Relaxed structures from a DFT study of Be on Al's site at the As core of the perfect 60° dislocation in AlAs (F-43m)

They can include metastable forms and reference structures, such as a clean host or a free molecule. Learned potentials proposed many of the starting structures, and made any amorphous part.

The defect in the dipole's cell (Al287As288Be, charge -1), relaxed in r2SCAN:
576
Lattice="18.933 -19.7561 -0.9002 22.6942 19.7561 0.4501 0 0 16.0645" pbc="T T T"
As 24.822 -0.435 -0.269
As 23.02 -3.712 -0.016
Al 18.322 -2.874 -0.026
Al 25.327 -2.87 -0.013
As 20.883 -6.998 0.149
Al 23.192 -6.178 0.12
As 16.078 -3.741 0.069
As 30.352 -3.425 0.149
As 20.689 -16.885 0.203
Al 23.083 -16.076 0.171
As 23.221 -13.595 0.221
Al 25.582 -12.802 0.224
As 25.627 -10.298 0.209
Al 20.946 -9.465 0.212
Al 27.963 -9.444 0.248
As 27.97 -6.92 0.179
Al 16.261 -6.185 0.221
Al 30.306 -5.993 0.238
Al 16.148 -16.052 0.269
As 16.295 -13.594 0.33
Al 18.605 -12.754 0.262
As 18.637 -10.293 0.266
Al 14.069 -9.479 0.392
As 14.002 -7.051 0.4
Al 11.597 -2.996 0.444
Al 32.893 -2.76 0.449
As 11.1 -0.631 0.365
As 11.78 -10.294 0.517
Al 9.442 -6.336 0.621
As 40.471 -0.439 0.614
Al 35.97 0.44 0.648
As 7.134 -7.06 0.734
As 9.406 -3.95 0.726
As 33.575 -0.362 0.709
As 36.529 2.859 0.786
Al 5.168 -2.848 0.872
Al 34.493 7.05 0.905
As 5.763 -0.439 1.047
Al 8.217 0.342 1.018
Al 1.225 0.436 1.041
Al 32.194 3.949 0.953
As 32.175 6.348 1.008
As 8.882 2.76 1.141
As 29.93 3.117 1.067
Al 29.846 10.289 1.111
Al 11.369 3.462 1.248
As 11.341 6.015 1.229
Al 27.586 7.083 1.178
As 13.676 9.459 1.24
As 27.545 9.502 1.203
As 25.332 6.186 1.298
Al 13.667 6.936 1.295
As 20.684 9.449 1.329
Al 16.021 10.279 1.307
Al 22.991 10.292 1.299
As 23.044 12.748 1.331
As 16.084 12.767 1.311
Al 25.352 13.61 1.286
As 16.261 2.846 1.429
Al 25.462 3.742 1.358
As 18.419 6.155 1.367
Al 20.726 6.987 1.357
Al 18.444 13.57 1.352
As 18.644 16.035 1.415
As 25.531 16.059 1.368
Al 21.022 16.885 1.42
As 14.422 -0.52 1.534
As 23.221 2.857 1.458
Al 18.565 3.688 1.455
Al 16.661 0.392 1.636
As 21.359 -0.442 1.715
As 28.266 -0.366 1.726
Al 23.62 0.42 1.7
As 19.512 -3.717 2.005
As 26.617 -3.656 2.038
Al 21.793 -2.883 1.963
Al 30.255 0.921 2.003
As 24.403 -6.987 2.142
Al 14.903 -2.909 2.061
Al 28.96 -2.765 2.089
Al 19.573 -16.044 2.218
Al 22.071 -12.762 2.231
As 22.113 -10.287 2.221
Al 24.443 -9.471 2.209
As 17.419 -7.011 2.23
Al 19.703 -6.174 2.15
Al 26.727 -6.139 2.164
As 17.231 -16.902 2.264
As 19.736 -13.581 2.263
As 29.125 -10.325 2.272
Al 17.494 -9.462 2.28
As 31.478 -6.888 2.272
Al 15.199 -12.737 2.353
As 15.205 -10.297 2.387
Al 12.855 -6.255 2.428
Al 33.86 -6.136 2.414
As 12.724 -3.841 2.426
Al 10.628 -9.514 2.543
As 34.025 -3.653 2.465
Al 36.462 -2.864 2.526
As 10.59 -7.111 2.602
As 37.02 -0.439 2.646
Al 39.401 0.424 2.627
Al 6.048 -6.212 2.764
Al 8.432 -3.093 2.797
Al 32.656 0.699 2.756
Al 35.526 3.79 2.813
As 6.121 -3.783 2.871
As 33.233 3.066 2.933
As 35.596 6.218 2.895
As 2.303 -0.415 3.046
Al 31.037 7.112 3.038
As 9.003 -0.719 3.081
Al 4.699 0.422 3.055
As 5.259 2.858 3.104
Al 7.69 3.619 3.134
Al 28.781 3.907 3.104
As 30.999 9.517 3.098
As 7.796 6.116 3.154
As 28.745 6.315 3.168
Al 10.166 6.899 3.218
Al 12.508 10.333 3.229
Al 26.414 10.318 3.226
As 12.67 2.732 3.29
As 14.889 6.131 3.324
Al 24.178 7.011 3.311
As 17.194 9.448 3.322
As 24.128 9.46 3.299
Al 19.524 10.272 3.337
As 26.438 12.752 3.28
Al 21.922 13.582 3.348
Al 13.118 0.263 3.436
As 26.613 2.905 3.368
Al 14.993 3.641 3.397
As 21.896 6.16 3.369
Al 17.218 6.968 3.362
As 19.59 12.739 3.355
As 22.125 16.039 3.415
Al 24.47 16.913 3.388
As 19.774 2.858 3.485
Al 22.052 3.703 3.453
As 17.887 -0.442 3.688
As 24.823 -0.436 3.747
Al 20.154 0.41 3.687
Al 27.047 0.493 3.689
As 23.02 -3.714 4.001
Al 18.322 -2.876 3.992
Al 25.327 -2.87 4.003
Al 23.192 -6.181 4.137
As 16.079 -3.743 4.091
As 20.677 -16.88 4.224
Al 23.058 -16.056 4.219
As 23.215 -13.581 4.245
As 25.624 -10.288 4.231
Al 20.948 -9.468 4.23
As 20.883 -7.001 4.166
As 27.97 -6.923 4.194
Al 16.26 -6.186 4.239
As 30.351 -3.427 4.164
Al 16.15 -16.051 4.286
As 16.297 -13.593 4.348
Al 18.606 -12.754 4.281
Al 25.574 -12.786 4.259
As 18.638 -10.292 4.283
Al 27.964 -9.448 4.264
Al 30.305 -5.995 4.253
Al 14.068 -9.479 4.411
As 14.001 -7.052 4.422
As 11.098 -0.623 4.37
As 11.777 -10.288 4.533
Al 11.608 -3.001 4.454
Al 32.891 -2.761 4.464
Al 9.454 -6.363 4.645
As 40.475 -0.438 4.624
As 33.572 -0.362 4.725
Al 35.967 0.441 4.663
As 7.137 -7.061 4.75
As 9.434 -3.982 4.773
As 36.531 2.86 4.802
Al 5.159 -2.847 4.904
Al 34.492 7.055 4.921
Al 32.194 3.949 4.969
As 32.176 6.348 5.024
As 5.737 -0.434 5.089
Al 8.18 0.336 5.088
Al 1.226 0.439 5.06
As 8.861 2.754 5.149
As 29.931 3.116 5.083
Al 29.846 10.287 5.127
As 11.335 6.009 5.246
Al 27.586 7.083 5.193
As 27.544 9.503 5.218
Al 11.358 3.457 5.265
As 25.333 6.187 5.313
Al 13.664 6.932 5.312
As 20.683 9.448 5.344
As 13.674 9.455 5.255
Al 16.019 10.277 5.323
Al 22.99 10.292 5.315
As 23.043 12.749 5.347
As 16.085 12.765 5.326
Al 25.351 13.609 5.304
As 16.254 2.844 5.442
Al 25.463 3.742 5.373
As 18.415 6.153 5.382
Al 20.723 6.985 5.372
Al 18.445 13.57 5.366
As 18.648 16.035 5.427
As 25.526 16.06 5.387
Al 21.028 16.885 5.431
As 14.407 -0.522 5.549
As 23.222 2.857 5.473
Al 18.561 3.686 5.469
Al 16.651 0.39 5.648
As 21.36 -0.442 5.732
As 28.267 -0.367 5.742
Al 23.622 0.42 5.716
As 19.513 -3.717 6.023
Al 21.793 -2.883 5.98
Al 30.255 0.921 6.022
As 26.617 -3.657 6.053
Al 14.899 -2.908 6.081
Al 28.961 -2.766 6.105
Al 19.573 -16.045 6.248
As 22.113 -10.287 6.242
Al 24.443 -9.471 6.235
As 17.418 -7.009 6.249
As 24.403 -6.988 6.161
Al 19.703 -6.174 6.167
Al 26.727 -6.14 6.18
As 17.231 -16.903 6.283
As 19.736 -13.581 6.283
Al 22.071 -12.762 6.262
As 29.125 -10.327 6.289
Al 17.494 -9.461 6.297
As 31.478 -6.889 6.287
Al 15.199 -12.735 6.37
As 15.204 -10.295 6.405
Al 12.852 -6.248 6.447
Al 33.86 -6.137 6.428
As 12.718 -3.831 6.452
As 34.025 -3.654 6.478
Al 36.463 -2.864 6.538
Al 10.629 -9.515 6.566
As 10.591 -7.112 6.637
Al 39.4 0.423 6.64
As 37.02 -0.439 6.658
Al 6.048 -6.215 6.781
Al 8.43 -3.1 6.825
Al 32.657 0.699 6.774
Al 35.527 3.791 6.829
As 6.119 -3.787 6.891
As 33.233 3.066 6.95
As 35.596 6.219 6.909
As 8.983 -0.726 7.128
As 2.284 -0.416 7.066
Al 4.673 0.426 7.102
As 5.255 2.858 7.129
Al 28.781 3.907 7.119
Al 31.037 7.111 7.053
As 30.999 9.517 7.114
Al 7.69 3.612 7.162
As 7.795 6.11 7.175
As 28.745 6.315 7.183
Al 10.165 6.896 7.238
Al 12.507 10.332 7.245
Al 26.414 10.317 7.242
As 12.669 2.735 7.305
As 14.889 6.132 7.34
Al 24.178 7.011 7.326
As 17.194 9.448 7.338
As 24.128 9.459 7.315
As 26.437 12.751 7.297
As 26.613 2.905 7.383
Al 14.993 3.643 7.411
As 21.896 6.16 7.383
Al 17.218 6.969 7.378
Al 19.524 10.272 7.353
As 19.588 12.739 7.371
Al 21.919 13.581 7.364
As 22.119 16.038 7.43
Al 24.462 16.912 7.411
Al 13.108 0.266 7.454
As 19.774 2.859 7.497
Al 22.052 3.703 7.468
As 17.883 -0.44 7.7
Al 20.152 0.411 7.701
Al 27.048 0.492 7.705
As 24.823 -0.435 7.764
As 23.021 -3.712 8.017
Al 18.321 -2.874 8.009
Al 25.328 -2.87 8.019
As 16.075 -3.737 8.112
As 20.687 -16.885 8.247
Al 20.946 -9.465 8.248
As 20.883 -6.999 8.182
As 27.97 -6.922 8.209
Al 23.192 -6.178 8.154
As 30.352 -3.426 8.18
Al 16.148 -16.053 8.304
Al 23.08 -16.076 8.266
As 23.221 -13.595 8.27
Al 18.605 -12.754 8.3
Al 25.583 -12.806 8.291
As 18.637 -10.293 8.3
As 25.627 -10.301 8.252
Al 27.963 -9.447 8.28
Al 16.259 -6.181 8.258
Al 30.306 -5.994 8.268
As 16.296 -13.595 8.364
Al 14.067 -9.473 8.429
As 13.998 -7.043 8.442
As 11.082 -0.607 8.394
Al 11.588 -2.985 8.479
Al 32.894 -2.76 8.48
As 11.781 -10.294 8.551
As 40.464 -0.44 8.639
Al 9.445 -6.343 8.672
As 33.576 -0.363 8.74
Al 35.972 0.439 8.679
As 7.135 -7.062 8.767
As 9.412 -3.958 8.823
As 36.529 2.859 8.818
Al 5.154 -2.852 8.931
Al 34.494 7.051 8.938
Al 32.194 3.95 8.985
As 32.176 6.348 9.041
As 5.713 -0.44 9.113
Al 1.213 0.437 9.085
As 29.931 3.117 9.099
Al 29.847 10.287 9.142
Al 8.168 0.308 9.156
As 8.875 2.732 9.16
Al 27.586 7.082 9.209
As 27.545 9.501 9.234
Al 11.359 3.458 9.282
As 11.339 6.011 9.264
As 25.332 6.186 9.329
Al 13.666 6.935 9.329
As 13.675 9.458 9.271
Al 16.02 10.278 9.339
Al 22.99 10.291 9.331
As 16.083 12.766 9.342
Al 25.347 13.608 9.322
Al 25.462 3.742 9.389
As 18.419 6.156 9.396
Al 20.726 6.986 9.388
As 20.683 9.449 9.36
As 23.04 12.747 9.363
Al 18.443 13.57 9.382
As 18.642 16.035 9.441
As 25.52 16.056 9.404
Al 21.019 16.884 9.446
As 16.262 2.849 9.454
As 23.221 2.858 9.489
Al 18.567 3.688 9.483
As 14.404 -0.507 9.569
As 21.359 -0.441 9.747
Al 16.654 0.395 9.662
Al 23.621 0.42 9.731
As 28.267 -0.366 9.758
As 19.514 -3.716 10.038
Al 21.794 -2.881 9.995
Al 30.257 0.921 10.035
As 26.618 -3.656 10.069
Al 14.897 -2.897 10.102
Al 28.962 -2.765 10.121
Al 24.444 -9.469 10.247
As 24.403 -6.986 10.176
Al 19.703 -6.173 10.182
Al 26.728 -6.14 10.196
As 17.231 -16.904 10.299
Al 19.573 -16.049 10.263
As 19.736 -13.584 10.299
Al 22.071 -12.761 10.276
As 22.113 -10.286 10.257
As 29.127 -10.321 10.303
Al 17.494 -9.461 10.313
As 17.42 -7.01 10.263
As 31.479 -6.885 10.303
Al 15.198 -12.737 10.385
As 15.205 -10.297 10.419
Al 33.861 -6.134 10.445
Al 12.849 -6.233 10.467
As 12.712 -3.81 10.476
As 34.026 -3.652 10.495
Al 10.63 -9.518 10.58
As 10.595 -7.115 10.647
Al 36.465 -2.864 10.556
As 37.022 -0.439 10.677
Al 39.404 0.421 10.661
Al 6.041 -6.213 10.795
Al 32.658 0.698 10.788
Al 35.526 3.789 10.845
As 6.09 -3.797 10.924
Al 8.384 -3.042 10.869
As 35.596 6.217 10.926
As 33.232 3.066 10.966
As 2.276 -0.425 11.076
Al 28.78 3.908 11.136
Al 31.037 7.113 11.07
As 30.999 9.518 11.131
Al 4.693 0.358 11.187
As 5.294 2.813 11.159
Al 7.752 3.551 11.212
As 7.812 6.074 11.201
As 28.745 6.315 11.2
As 8.782 -0.657 11.296
As 12.69 2.783 11.332
Al 10.168 6.904 11.254
Al 24.177 7.008 11.342
As 24.125 9.456 11.331
Al 12.51 10.337 11.26
Al 26.411 10.313 11.258
As 26.432 12.743 11.313
As 26.613 2.906 11.4
Al 15.014 3.661 11.425
As 14.901 6.147 11.356
As 21.894 6.158 11.4
Al 17.227 6.976 11.393
As 17.198 9.454 11.354
Al 19.526 10.274 11.369
As 19.586 12.739 11.387
Al 21.916 13.579 11.38
As 22.107 16.035 11.443
Al 24.447 16.91 11.425
Al 13.161 0.338 11.486
As 19.773 2.859 11.515
Al 22.051 3.703 11.484
As 17.882 -0.439 11.715
Al 20.151 0.412 11.717
Al 27.047 0.493 11.721
As 24.823 -0.435 11.779
As 23.021 -3.711 12.033
Al 18.323 -2.872 12.023
Al 25.328 -2.869 12.035
As 16.08 -3.739 12.122
As 20.883 -6.998 12.197
As 27.971 -6.921 12.226
Al 23.192 -6.178 12.169
As 30.353 -3.425 12.197
As 11.085 -0.62 12.23
As 20.691 -16.89 12.258
Al 16.148 -16.053 12.319
Al 23.086 -16.075 12.251
As 23.222 -13.593 12.278
Al 18.604 -12.754 12.313
Al 25.584 -12.8 12.289
As 18.638 -10.293 12.314
As 25.628 -10.296 12.262
Al 20.946 -9.464 12.262
Al 27.964 -9.446 12.296
Al 16.261 -6.183 12.271
Al 30.307 -5.993 12.285
As 16.295 -13.595 12.379
Al 14.068 -9.477 12.441
As 14.001 -7.048 12.451
Al 11.567 -2.998 12.511
Al 32.894 -2.76 12.497
As 11.78 -10.294 12.567
Al 9.444 -6.359 12.679
As 40.473 -0.44 12.661
Al 35.971 0.439 12.696
As 7.131 -7.062 12.782
As 9.406 -3.978 12.811
As 33.575 -0.362 12.757
As 36.529 2.858 12.834
Al 5.064 -2.829 12.938
Al 32.193 3.949 13.001
Al 34.493 7.051 12.954
As 5.812 -0.55 13.093
Al 1.229 0.428 13.1
As 29.93 3.117 13.116
As 32.175 6.348 13.057
Be 9.317 0.474 13.172
As 9.037 2.72 13.186
Al 27.585 7.082 13.226
Al 29.844 10.288 13.16
Al 11.398 3.558 13.309
As 11.377 6.079 13.281
As 25.332 6.186 13.346
Al 13.694 6.969 13.347
As 13.688 9.482 13.288
As 27.543 9.501 13.251
Al 22.984 10.282 13.348
Al 25.33 13.585 13.337
Al 25.461 3.742 13.406
As 18.417 6.154 13.414
Al 20.723 6.983 13.405
As 20.678 9.443 13.377
Al 16.03 10.291 13.356
As 23.026 12.733 13.38
As 16.089 12.776 13.359
Al 18.448 13.575 13.399
As 25.47 16.019 13.42
As 16.259 2.85 13.476
As 23.221 2.858 13.505
Al 18.565 3.687 13.502
As 18.647 16.038 13.461
Al 21.025 16.885 13.466
As 14.404 -0.506 13.588
Al 16.654 0.395 13.68
Al 23.62 0.42 13.747
As 21.359 -0.441 13.763
As 28.267 -0.366 13.774
Al 21.794 -2.881 14.011
As 19.514 -3.716 14.053
As 26.618 -3.656 14.086
Al 14.898 -2.901 14.106
Al 28.961 -2.765 14.137
Al 30.255 0.921 14.054
As 24.403 -6.986 14.191
Al 19.704 -6.173 14.198
Al 26.727 -6.139 14.212
As 17.231 -16.904 14.314
Al 19.574 -16.049 14.269
As 19.736 -13.583 14.312
Al 22.071 -12.76 14.282
As 22.113 -10.286 14.271
As 29.127 -10.317 14.323
Al 17.494 -9.461 14.327
Al 24.444 -9.469 14.259
As 17.421 -7.011 14.278
As 31.48 -6.883 14.321
Al 15.198 -12.737 14.4
As 15.205 -10.297 14.433
Al 12.851 -6.248 14.475
Al 33.862 -6.133 14.463
As 12.72 -3.829 14.479
As 34.027 -3.651 14.513
Al 10.629 -9.518 14.596
Al 36.465 -2.863 14.574
As 10.593 -7.116 14.661
As 37.023 -0.439 14.694
Al 39.404 0.421 14.677
Al 6.051 -6.201 14.814
Al 8.407 -3.002 14.82
Al 32.657 0.698 14.805
As 6.113 -3.779 14.898
Al 35.526 3.789 14.861
As 35.596 6.216 14.942
Al 4.726 0.356 15.03
As 33.232 3.066 14.982
As 9.059 -0.635 15.05
As 2.296 -0.425 15.105
As 5.3 2.814 15.137
Al 7.755 3.564 15.143
Al 31.037 7.112 15.086
As 30.998 9.517 15.147
Al 28.78 3.908 15.152
As 7.813 6.083 15.192
As 28.744 6.315 15.216
As 12.685 2.748 15.339
Al 10.17 6.91 15.268
As 24.128 9.459 15.348
Al 12.51 10.339 15.279
Al 26.414 10.318 15.275
As 26.44 12.751 15.328
As 26.612 2.906 15.416
As 14.898 6.138 15.375
As 21.896 6.16 15.417
Al 17.223 6.972 15.413
Al 24.178 7.011 15.359
As 17.196 9.451 15.371
Al 19.525 10.273 15.387
As 19.586 12.739 15.405
Al 21.916 13.58 15.398
Al 24.451 16.912 15.443
Al 13.113 0.271 15.51
As 19.773 2.859 15.533
Al 15.001 3.647 15.451
Al 22.051 3.703 15.502
As 22.111 16.036 15.469
As 17.884 -0.44 15.732
Al 20.152 0.411 15.733
Al 27.046 0.493 15.737
